DFT results

Q: What does PW91 give for L10 PdZn ([100] axis strained uniaxially by -2%) (remark: without LO-TO splitting)?
A: The top zone-centre optical mode is 181 cm⁻¹.

Task: estimate the PBEsol result for KLaTi2O6 (Pmm2).
Answer: volume per atom 12 A^3/atom